At the r²SCAN level, tetragonal SnO₂ (P42/mnm) doped with 5.7×10²⁰ cm⁻³ I (1.04% of the O sites) (dopants neutral and periodically arranged, cell fixed at undoped r2SCAN, Wyckoff site symmetry m, no SOC) (remark: not checked against measurements; another form is close in energy, and other methods may prefer it) shows a Fermi level position above the CBM of 0.885 eV.

At the r²SCAN level, Nb-doped MgZnO₂ (Pmc2₁), 6.25% Nb_Zn, 1.3×10²¹ cm⁻³ (ordered alloy, neutral dopants in a periodic supercell, undoped r2SCAN lattice parameters, without SOC) (remark: not checked against measurements) shows a Fermi energy measured from the bottom of the conduction band in the dopant-free host with as many added electrons and a uniform neutralizing background of 1.101 eV.

According to HSE06 on r2SCAN geometries, chlorine-doped c-SrTiO₃ (Pm-3m) (Cl on 2.08% of O sites, 1.0×10²¹ Cl atoms per cm³) (regularly spaced neutral dopants, constrained to the pristine r2SCAN cell, no SO coupling) (remark: not checked against measurements; forms that distort the whole host were lower) has a Fermi energy measured from the bottom of the conduction band in the dopant-free host with as many added electrons and a uniform neutralizing background of 0.178 eV.

According to r²SCAN, Bi-substituted Si₃Ge (P-4m2, 1.56% of Ge atoms replaced, dopant density 1.9×10²⁰ cm⁻³) (ordered alloy, neutral dopants in a periodic supercell, undoped r2SCAN lattice parameters, without SOC) (remark: not checked against measurements; the sampled k-points may miss some valleys) has a Fermi energy measured from the bottom of the conduction band in the dopant-free host with as many added electrons and a uniform neutralizing background of 0.225 eV.

According to HSE06 on r2SCAN geometries, S-doped GaP (F-43m, 7.7×10²⁰ cm⁻³, 3.12% of P sites substituted) (regularly spaced neutral dopants, constrained to the pristine r2SCAN cell, no SO coupling) (remark: not checked against measurements) has a penetration of the Fermi level into the rigid conduction band of the undoped host filled with as many electrons of 0.228 eV and a density of states at the Fermi energy for a rigid-band model of the pristine host with equal electron density of 5.3e+21 per eV per cm³.

According to TASK on r2SCAN+rVV10 geometries, 2H-MoSe2 (P63/mmc) with I on 6.25% of the Se sites (2.0×10²¹ cm⁻³) (bulk layered crystal, periodic array of neutral dopants, at the undoped r2SCAN+rVV10 lattice, no spin-orbit coupling) (remark: not checked against measurements) has a penetration of the Fermi level into the rigid conduction band of the undoped host filled with as many electrons of 0.162 eV and a density of states at the Fermi energy for a rigid-band model of the pristine host with equal electron density of 2e+22 per eV per cm³.

At the HSE06 on r2SCAN geometries level, Ia-3 In₂O₃ containing 1.9×10²¹ Se atoms/cm³ in place of 6.25% of the In atoms (ordered array of neutral impurities, 6 nearest-neighbor O, pure host's r2SCAN lattice, local symmetry 1, spin-orbit coupling neglected) (remark: not checked against measurements; another form is close in energy, and other methods may prefer it) shows a Fermi level position above the CBM of 1.400 eV.

At the LAK on r2SCAN geometries level, Zn₂SnO₄ (P₄₁₂₂) with 6.25% of the O sites occupied by F (3.1×10²¹ cm⁻³) (neutral charge state, periodic dopant images, 3 Zn and 1 Sn nearest neighbours, cell held at the pristine r2SCAN lattice, site symmetry 1, SOC neglected) (remark: not checked against measurements; another form is close in energy, and other methods may prefer it) shows a Fermi energy measured from the bottom of the conduction band in the dopant-free host with as many added electrons and a uniform neutralizing background of 1.916 eV.